ωB97M-V//ωB97X-D3(BJ) gives the gas-phase activation of HF by Rh(acac)(CO) to give the oxidative-addition product RhH(acac)F(CO) (acac: acetylacetonate) an Eckart tunneling correction factor for the highest transition state at 100 °C of 2.2, an Eckart tunneling correction factor for the highest transition state at 200 °C of 1.6, an Eckart tunneling correction factor for the highest transition state at 300 °C of 1.4 and an Eckart tunneling correction factor for the highest transition state at 400 °C of 1.3.

ωB97M-V//ωB97X-D3(BJ) gives gas-phase protolytic ligand exchange between TaI$_{5}$ and HN(CH$_{3}$)$_{2}$ forming Ta(N(CH$_{3}$)$_{2}$)I4 and HI an Eckart tunneling correction factor for the highest transition state at 100 °C of 1.4, an Eckart tunneling correction factor for the highest transition state at 200 °C of 1.2, an Eckart tunneling correction factor for the highest transition state at 300 °C of 1.2 and an Eckart tunneling correction factor for the highest transition state at 400 °C of 1.1.

ωB97M-V//ωB97X-D3(BJ) predicts that gas-phase ligand exchange between GaH$_{2}$(CH$_{3}$) and AlH$_{3}$ to form GaH$_{3}$ and AlH$_{2}$(CH$_{3}$) has an Eckart tunneling correction factor for the highest transition state at 100 °C of 1, an Eckart tunneling correction factor for the highest transition state at 200 °C of 1, an Eckart tunneling correction factor for the highest transition state at 300 °C of 1 and an Eckart tunneling correction factor for the highest transition state at 400 °C of 1.

ωB97M-V//ωB97X-D3(BJ) predicts that the gas-phase oxidative addition of CH$_{4}$ to Rh(Me-amd)(CO)$_{2}$ to give RhH(Me-amd)(CH$_{3}$)(CO)$_{2}$ (Me-amd: N,N'-dimethylacetamidinate) has an Eckart tunneling correction factor for the highest transition state at 100 °C of 2, an Eckart tunneling correction factor for the highest transition state at 200 °C of 1.5, an Eckart tunneling correction factor for the highest transition state at 300 °C of 1.3 and an Eckart tunneling correction factor for the highest transition state at 400 °C of 1.2.

ωB97M-V//ωB97X-D3(BJ) predicts that the gas-phase ligand exchange SiH(N(CH3)2)3 + BH3 → SiH2(N(CH3)2)2 + BH2N(CH3)2 has an Eckart tunneling correction factor for the highest transition state at 100 °C of 1, an Eckart tunneling correction factor for the highest transition state at 200 °C of 1, an Eckart tunneling correction factor for the highest transition state at 300 °C of 1 and an Eckart tunneling correction factor for the highest transition state at 400 °C of 1.

ωB97M-V//ωB97X-D3(BJ) predicts that gas-phase ligand exchange between SiH$_{3}$OCH$_{3}$ and AlH$_{3}$ to form SiH$_{4}$ and AlH$_{2}$(CH$_{3}$O) has an Eckart tunneling correction factor for the highest transition state at 100 °C of 1, an Eckart tunneling correction factor for the highest transition state at 200 °C of 1, an Eckart tunneling correction factor for the highest transition state at 300 °C of 1 and an Eckart tunneling correction factor for the highest transition state at 400 °C of 1.

ωB97M-V//ωB97X-D3(BJ) gives the reaction of Pt(acac)2 with SiH$_{2}$Cl$_{2}$ in the gas phase to give PtH(acac) and SiHCl$_{2}$OC(CH$_{3}$)(CHC(CH$_{3}$)(O)) (acac: acetylacetonate) an Eckart tunneling correction factor for the highest transition state at 100 °C of 1, an Eckart tunneling correction factor for the highest transition state at 200 °C of 1, an Eckart tunneling correction factor for the highest transition state at 300 °C of 1 and an Eckart tunneling correction factor for the highest transition state at 400 °C of 1.

ωB97M-V//ωB97X-D3(BJ) gives the gas-phase oxidative addition Ru(CH3)Cp(CO) + CH4 → RuH(CH3)2Cp(CO) an Eckart tunneling correction factor for the highest transition state at 100 °C of 1.4, an Eckart tunneling correction factor for the highest transition state at 200 °C of 1.2, an Eckart tunneling correction factor for the highest transition state at 300 °C of 1.2 and an Eckart tunneling correction factor for the highest transition state at 400 °C of 1.1.

ωB97M-V//ωB97X-D3(BJ) gives gas-phase ligand exchange between SnCl$_{2}$ and BBr$_{3}$ to form SnBrCl and BBr$_{2}$Cl an Eckart tunneling correction factor for the highest transition state at 100 °C of 1, an Eckart tunneling correction factor for the highest transition state at 200 °C of 1, an Eckart tunneling correction factor for the highest transition state at 300 °C of 1 and an Eckart tunneling correction factor for the highest transition state at 400 °C of 1.

ωB97M-V//ωB97X-D3(BJ) gives the reaction Mo(CH$_{2}$CHCH$_{2}$)$_{4}$(g) + Si$_{2}$H$_{6}$(g) → Mo(CH$_{2}$CHCH$_{2}$)$_{3}$(SiH$_{3}$)(g) + SiH$_{3}$CH$_{2}$CHCH$_{2}$(g) an Eckart tunneling correction factor for the highest transition state at 100 °C of 1, an Eckart tunneling correction factor for the highest transition state at 200 °C of 1, an Eckart tunneling correction factor for the highest transition state at 300 °C of 1 and an Eckart tunneling correction factor for the highest transition state at 400 °C of 1.

ωB97M-V//ωB97X-D3(BJ) (ωB97X-V for some structures) gives the gas-phase reaction MoO2Br2 + Si(OH)3(Si(OH)3) → MoO2(Si(OH)3)Br + SiBr(OH)3 (second reactant: a molecular model of an oxygen vacancy, which is an Si-Si bond; surface modeled: silica) (remark: another of the model's groups binds in the highest saddle, which may lie too low) an Eckart tunneling correction factor for the highest transition state at 100 °C of 1, an Eckart tunneling correction factor for the highest transition state at 200 °C of 1, an Eckart tunneling correction factor for the highest transition state at 300 °C of 1 and an Eckart tunneling correction factor for the highest transition state at 400 °C of 1.

ωB97M-V//ωB97X-D3(BJ) gives the gas-phase proton-transfer reaction VCl$_{4}$ + HI → VCl$_{3}$I + HCl an Eckart tunneling correction factor for the highest transition state at 100 °C of 1.1, an Eckart tunneling correction factor for the highest transition state at 200 °C of 1.1, an Eckart tunneling correction factor for the highest transition state at 300 °C of 1.1 and an Eckart tunneling correction factor for the highest transition state at 400 °C of 1.

ωB97M-V//ωB97X-D3(BJ) gives the gas-phase reaction MoH2Cp2 + Si(OCH3)(OSiH3)3 → MoH2(CH3O)Cp + Si(OSiH3)3(cyclo[CHCHCHCHCH]) (second reactant: a molecular model of a methoxy group; surface modeled: silica) an Eckart tunneling correction factor for the highest transition state at 100 °C of 1, an Eckart tunneling correction factor for the highest transition state at 200 °C of 1, an Eckart tunneling correction factor for the highest transition state at 300 °C of 1 and an Eckart tunneling correction factor for the highest transition state at 400 °C of 1.

ωB97M-V//ωB97X-D3(BJ) gives the gas-phase proton-transfer reaction W(CH$_{3}$)$_{6}$ + HBr → W(CH$_{3}$)$_{5}$Br + CH$_{4}$ an Eckart tunneling correction factor for the highest transition state at 100 °C of 1, an Eckart tunneling correction factor for the highest transition state at 200 °C of 1, an Eckart tunneling correction factor for the highest transition state at 300 °C of 1 and an Eckart tunneling correction factor for the highest transition state at 400 °C of 1.

ωB97M-V//ωB97X-D3(BJ) (ωB97X-V for some structures) predicts that the gas-phase ligand exchange MoOCl4 + Al(N(CH3)2)3 → MoO(N(CH3)2)Cl3 + Al(N(CH3)2)2Cl has an Eckart tunneling correction factor for the highest transition state at 100 °C of 1, an Eckart tunneling correction factor for the highest transition state at 200 °C of 1, an Eckart tunneling correction factor for the highest transition state at 300 °C of 1 and an Eckart tunneling correction factor for the highest transition state at 400 °C of 1.

ωB97M-V//ωB97X-D3(BJ) predicts that RuCl₄ + N₂H₄ → Ru(NH₂)₂Cl₄ (gas phase, oxidative addition) (remark: spin-contaminated) has a tunneling factor κ from the Eckart model at 100 °C for the triplet pathway's highest transition state of 1.1, a tunneling factor κ from the Eckart model at 200 °C for the triplet pathway's highest transition state of 1.1, a tunneling factor κ from the Eckart model at 300 °C for the triplet pathway's highest transition state of 1 and a tunneling factor κ from the Eckart model at 400 °C for the triplet pathway's highest transition state of 1.

ωB97M-V//ωB97X-D3(BJ) gives the gas-phase protolysis Ti(N(CH3)2)3Cp + N2H4 → Ti(N(CH3)2)2(NH2NH)Cp + HN(CH3)2 an Eckart tunneling correction factor for the highest transition state at 100 °C of 2.7, an Eckart tunneling correction factor for the highest transition state at 200 °C of 1.8, an Eckart tunneling correction factor for the highest transition state at 300 °C of 1.5 and an Eckart tunneling correction factor for the highest transition state at 400 °C of 1.3.

ωB97M-V//ωB97X-D3(BJ) predicts that the gas-phase proton-transfer reaction Al(C$_{2}$H$_{5}$)$_{2}$F + HF → Al(C$_{2}$H$_{5}$)F$_{2}$ + C$_{2}$H$_{6}$ has an Eckart tunneling correction factor for the highest transition state at 100 °C of 1, an Eckart tunneling correction factor for the highest transition state at 200 °C of 1, an Eckart tunneling correction factor for the highest transition state at 300 °C of 1 and an Eckart tunneling correction factor for the highest transition state at 400 °C of 1.

ωB97M-V//ωB97X-D3(BJ) gives the gas-phase protolysis SiH2I2 + CH3CH(CH3)OH → SiH2IOCH(CH3)2 + HI an Eckart tunneling correction factor for the highest transition state at 100 °C of 1, an Eckart tunneling correction factor for the highest transition state at 200 °C of 1, an Eckart tunneling correction factor for the highest transition state at 300 °C of 1 and an Eckart tunneling correction factor for the highest transition state at 400 °C of 1.

ωB97M-V//ωB97X-D3(BJ) predicts that gas-phase protolytic ligand exchange between In(CH$_{3}$)$_{3}$ and HN(CH$_{3}$)$_{2}$ forming In(N(CH$_{3}$)$_{2}$)(CH$_{3}$)$_{2}$ and CH$_{4}$ has an Eckart tunneling correction factor for the highest transition state at 100 °C of 6.7, an Eckart tunneling correction factor for the highest transition state at 200 °C of 2.9, an Eckart tunneling correction factor for the highest transition state at 300 °C of 2 and an Eckart tunneling correction factor for the highest transition state at 400 °C of 1.7.

ωB97M-V//ωB97X-D3(BJ) predicts that gas-phase ligand exchange between InF$_{3}$ and GeH$_{4}$ to form InHF$_{2}$ and GeH$_{3}$F has an Eckart tunneling correction factor for the highest transition state at 100 °C of 1.1, an Eckart tunneling correction factor for the highest transition state at 200 °C of 1, an Eckart tunneling correction factor for the highest transition state at 300 °C of 1 and an Eckart tunneling correction factor for the highest transition state at 400 °C of 1.

ωB97M-V//ωB97X-D3(BJ) gives the gas-phase proton-transfer reaction BCl(CH$_{3}$)$_{2}$ + HCl → BCl$_{2}$CH$_{3}$ + CH$_{4}$ an Eckart tunneling correction factor for the highest transition state at 100 °C of 2.2, an Eckart tunneling correction factor for the highest transition state at 200 °C of 1.6, an Eckart tunneling correction factor for the highest transition state at 300 °C of 1.4 and an Eckart tunneling correction factor for the highest transition state at 400 °C of 1.2.

ωB97M-V//ωB97X-D3(BJ) predicts that the gas-phase ligand exchange WOF4 + GeH4 → WH(O)F3 + GeH3F has an Eckart tunneling correction factor for the highest transition state at 100 °C of 1.1, an Eckart tunneling correction factor for the highest transition state at 200 °C of 1, an Eckart tunneling correction factor for the highest transition state at 300 °C of 1 and an Eckart tunneling correction factor for the highest transition state at 400 °C of 1.

ωB97M-V//ωB97X-D3(BJ) predicts that the gas-phase protolysis BBr(OCH3)2 + CH3OH → B(OCH3)3 + HBr has an Eckart tunneling correction factor for the highest transition state at 100 °C of 1, an Eckart tunneling correction factor for the highest transition state at 200 °C of 1, an Eckart tunneling correction factor for the highest transition state at 300 °C of 1 and an Eckart tunneling correction factor for the highest transition state at 400 °C of 1.

ωB97M-V//ωB97X-D3(BJ) gives gas-phase protolytic ligand exchange between HfF$_{4}$ and CH$_{3}$C(O)OH forming Hf(CH$_{3}$C(O)O)F$_{3}$ and HF an Eckart tunneling correction factor for the highest transition state at 100 °C of 1, an Eckart tunneling correction factor for the highest transition state at 200 °C of 1, an Eckart tunneling correction factor for the highest transition state at 300 °C of 1 and an Eckart tunneling correction factor for the highest transition state at 400 °C of 1.

ωB97M-V//ωB97X-D3(BJ) predicts that gas-phase ligand exchange between MoH(O)$_{2}$Cl and AlH$_{3}$ to form MoH$_{2}$(O)$_{2}$ and AlH$_{2}$Cl has an Eckart tunneling correction factor for the highest transition state at 100 °C of 1, an Eckart tunneling correction factor for the highest transition state at 200 °C of 1, an Eckart tunneling correction factor for the highest transition state at 300 °C of 1 and an Eckart tunneling correction factor for the highest transition state at 400 °C of 1.

ωB97M-V//ωB97X-D3(BJ) predicts that the gas-phase silylation NiCp(NO) + SiH4 → Ni(SiH3)(NO) + CpH (remark: spin-contaminated) has an Eckart tunneling correction factor for the highest transition state at 100 °C of 1, an Eckart tunneling correction factor for the highest transition state at 200 °C of 1, an Eckart tunneling correction factor for the highest transition state at 300 °C of 1 and an Eckart tunneling correction factor for the highest transition state at 400 °C of 1.

ωB97M-V//ωB97X-D3(BJ) predicts that the reaction WOF$_{4}$(g) + Si$_{2}$Cl$_{6}$(g) → WO(SiCl$_{3}$)F$_{3}$(g) + SiCl$_{3}$F(g) has an Eckart tunneling correction factor for the highest transition state at 100 °C of 1, an Eckart tunneling correction factor for the highest transition state at 200 °C of 1, an Eckart tunneling correction factor for the highest transition state at 300 °C of 1 and an Eckart tunneling correction factor for the highest transition state at 400 °C of 1.

ωB97M-V//ωB97X-D3(BJ) gives the gas-phase ligand exchange VCl4 + SiH3N(CH3)2 → V(N(CH3)2)Cl3 + SiH3Cl an Eckart tunneling correction factor for the highest transition state at 100 °C of 1, an Eckart tunneling correction factor for the highest transition state at 200 °C of 1, an Eckart tunneling correction factor for the highest transition state at 300 °C of 1 and an Eckart tunneling correction factor for the highest transition state at 400 °C of 1.

ωB97M-V//ωB97X-D3(BJ) gives the metathesis reaction TiI₄ + Ga(CH₃)₃ → Ti(CH₃)I₃ + Ga(CH₃)₂I in the gas phase an Eckart tunneling correction factor for the highest transition state at 100 °C of 1, an Eckart tunneling correction factor for the highest transition state at 200 °C of 1, an Eckart tunneling correction factor for the highest transition state at 300 °C of 1 and an Eckart tunneling correction factor for the highest transition state at 400 °C of 1.

ωB97M-V//ωB97X-D3(BJ) gives the gas-phase protolysis RhCl3 + HN(CH3)2 → Rh(N(CH3)2)Cl2 + HCl an Eckart transmission coefficient at 100 °C for the highest-energy transition state of the singlet path of 1, an Eckart transmission coefficient at 200 °C for the highest-energy transition state of the singlet path of 1, an Eckart transmission coefficient at 300 °C for the highest-energy transition state of the singlet path of 1 and an Eckart transmission coefficient at 400 °C for the highest-energy transition state of the singlet path of 1.

ωB97M-V//ωB97X-D3(BJ) predicts that gas-phase protolytic ligand exchange between IrCl₃ and HN(CH₃)₂ forming Ir(N(CH₃)₂)Cl₂ and HCl has a tunneling factor κ from the Eckart model at 100 °C for the triplet pathway's highest transition state of 1, a tunneling factor κ from the Eckart model at 200 °C for the triplet pathway's highest transition state of 1, a tunneling factor κ from the Eckart model at 300 °C for the triplet pathway's highest transition state of 1 and a tunneling factor κ from the Eckart model at 400 °C for the triplet pathway's highest transition state of 1.